Simulation summary

Within LDA (VWN), a two-dimensional crystal of SnO is found to have a calculated band gap Eg of 2.97 eV.
A sheet of SnBiSbSe4 was studied in DFT (PBE), where its calculated band gap Eg equals 0.54 eV.
HfGeTi₂O₈ in P422 (at 20 GPa) was studied in HSE06 hybrid DFT, where its calculated band gap Eg equals 2.02 eV.
shandite-type Pd₃Pb₂S₂ was studied in DFT (PBEsol), where its calculated band gap Eg equals 0.00 eV.